r2SCAN+rVV10 predicts that the short-circuited NiSi2(001)/wz-AlN(0001)/NiSi2(001) heterostructure with each electrode terminated by its Ni plane (8 cation planes thick, fluorite-type NiSi2 strained to fit the film, abrupt single-domain model, polarized from bottom to top, with one N vacancy in the outermost layer at the bottom interface, one per 75 Å², neutral cell, planes counted from the interface that the polarization points away from) (remark: not checked against measurements; an electrode reconstructed) has an out-of-plane polar cation-anion offset in cation plane 1 of 0.52 Å, an out-of-plane polar cation-anion offset in cation plane 2 of 0.58 Å, an out-of-plane polar cation-anion offset in cation plane 3 of 0.58 Å, an out-of-plane polar cation-anion offset in cation plane 4 of 0.58 Å, an out-of-plane polar cation-anion offset in cation plane 5 of 0.58 Å and an out-of-plane polar cation-anion offset in cation plane 6 of 0.58 Å.

r2SCAN+rVV10 gives a shorted capacitor of tetragonal (P4mm) BaTiO3 (001) on SrO-ended SrRuO3(001) and under Ag(001) (17 cation planes thick, ending in TiO2, cubic perovskite SrRuO3 and fcc Ag strained to fit the film, abrupt single-domain model, polarized away from the top interface, reached by spontaneous reversal from the opposite polarity, planes counted from the interface that the polarization points away from) (remark: not checked against measurements) an out-of-plane polar cation-anion offset in cation plane 1 of 0.17 Å, an out-of-plane polar cation-anion offset in cation plane 2 of 0.09 Å, an out-of-plane polar cation-anion offset in cation plane 3 of 0.16 Å, an out-of-plane polar cation-anion offset in cation plane 4 of 0.13 Å, an out-of-plane polar cation-anion offset in cation plane 5 of 0.15 Å and an out-of-plane polar cation-anion offset in cation plane 6 of 0.13 Å.